Crystal; Space group; Functional; Result
orthorhombic RuLi2TeO6; No. 34; r²SCAN; "O 2p electron count per atom (filled states) 5.0; VBM-referenced center of mass of the occupied O 2p partial DOS -4.25 eV"
BaSrCa; Fmm2; r²SCAN; "Ba 5p electron count per atom (filled states) 6.0; Ba 5p-band center vs. EF (occupied states) -14.65 eV"
orthorhombic Ga3AuZr4; No. 25; r²SCAN; "Zr 4d electron count per atom (filled states) 3.0; Zr 4d-band center vs. EF (occupied states) -1.65 eV; Au 5d electron count per atom (filled states) 9.4; Au 5d-band center vs. EF (occupied states) -5.52 eV; Ga 4s electron count per atom (filled states) 1.1; Ga 4s-band center vs. EF (occupied states) -6.60 eV"
monoclinic C3H7ClFN; No. 14; r²SCAN+rVV10; "C 2p electron count per atom (filled states) 2.7; VBM-referenced center of mass of the occupied C 2p partial DOS -5.05 eV; H 1s electron count per atom (filled states) 0.6; VBM-referenced center of mass of the occupied H 1s partial DOS -5.62 eV; N 2p electron count per atom (filled states) 3.4; VBM-referenced center of mass of the occupied N 2p partial DOS -6.39 eV"
orthorhombic Cu4YGe2; No. 65; r²SCAN; "Ge 4p electron count per atom (filled states) 3.3; Ge 4p-band center vs. EF (occupied states) -3.73 eV"
tetragonal IrFeHf2; No. 123; r²SCAN; "Hf 5d electron count per atom (filled states) 3.0; Hf 5d-band center vs. EF (occupied states) -2.94 eV; Fe 3d electron count per atom (filled states) 6.9; Fe 3d-band center vs. EF (occupied states) -1.77 eV; Ir 5d electron count per atom (filled states) 7.9; Ir 5d-band center vs. EF (occupied states) -3.66 eV"
hexagonal InCe2; No. 194; r²SCAN; "Ce 5d electron count per atom (filled states) 2.2; Ce 5d-band center vs. EF (occupied states) -1.29 eV; Ce 4f electron count per atom (filled states) 1.1; Ce 4f-band center vs. EF (occupied states) -0.43 eV; In 5s electron count per atom (filled states) 1.1; In 5s-band center vs. EF (occupied states) -5.20 eV"
triclinic Sn2AuAg2; No. 2; r²SCAN; "Sn 5p electron count per atom (filled states) 2.8; Sn 5p-band center vs. EF (occupied states) -3.26 eV"
hexagonal InZnPt; No. 189; r²SCAN; "Pt 5d electron count per atom (filled states) 9.2; Pt 5d-band center vs. EF (occupied states) -3.65 eV; Zn 3d electron count per atom (filled states) 10; Zn 3d-band center vs. EF (occupied states) -7.56 eV; In 5s electron count per atom (filled states) 1.3; In 5s-band center vs. EF (occupied states) -6.01 eV"
monoclinic Sn2CuNi; No. 11; r²SCAN; "Ni 3d electron count per atom (filled states) 9.0; Ni 3d-band center vs. EF (occupied states) -1.88 eV; Cu 3d electron count per atom (filled states) 9.7; Cu 3d-band center vs. EF (occupied states) -3.47 eV; Sn 5s electron count per atom (filled states) 1.6; Sn 5s-band center vs. EF (occupied states) -7.27 eV"
triclinic C19H12BrN; No. 2; r²SCAN+rVV10; "Br 4p electron count per atom (filled states) 5.0; VBM-referenced center of mass of the occupied Br 4p partial DOS -2.80 eV"
Cs2SrPu2O7; Aem2; r²SCAN+U; "Cs 5p electron count per atom (filled states) 5.9; VBM-referenced center of mass of the occupied Cs 5p partial DOS -7.57 eV; Pu 6d electron count per atom (filled states) 1.6; VBM-referenced center of mass of the occupied Pu 6d partial DOS -3.20 eV; Pu 5f electron count per atom (filled states) 4.7; VBM-referenced center of mass of the occupied Pu 5f partial DOS -1.70 eV"
monoclinic HfYCa2As4; No. 10; r²SCAN; "Y 4d electron count per atom (filled states) 2.0; Hf 5d electron count per atom (filled states) 2.7; As 4s electron count per atom (filled states) 1.6; As 4s-band center vs. EF (occupied states) -9.83 eV; As 4p electron count per atom (filled states) 4.2; As 4p-band center vs. EF (occupied states) -1.68 eV"
orthorhombic InSbP4O14; No. 33; r²SCAN; "In 5s electron count per atom (filled states) 0.5; VBM-referenced center of mass of the occupied In 5s partial DOS -6.50 eV; In 5p electron count per atom (filled states) 0.7; VBM-referenced center of mass of the occupied In 5p partial DOS -4.61 eV; Sb 5s electron count per atom (filled states) 0.7; VBM-referenced center of mass of the occupied Sb 5s partial DOS -10.35 eV"
triclinic Al2Ga3Zn3; No. 2; r²SCAN; "Zn 3d electron count per atom (filled states) 9.9; Zn 3d-band center vs. EF (occupied states) -7.90 eV; Ga 4s electron count per atom (filled states) 1.3; Ga 4s-band center vs. EF (occupied states) -6.13 eV; Ga 4p electron count per atom (filled states) 2.5; Ga 4p-band center vs. EF (occupied states) -4.08 eV"
triclinic Pr3CBr5; No. 2; r²SCAN+rVV10; "Pr 5d electron count per atom (filled states) 1.9; VBM-referenced center of mass of the occupied Pr 5d partial DOS -3.76 eV; C 2p electron count per atom (filled states) 3.1; VBM-referenced center of mass of the occupied C 2p partial DOS -4.17 eV; Br 4p electron count per atom (filled states) 5.3; VBM-referenced center of mass of the occupied Br 4p partial DOS -4.94 eV"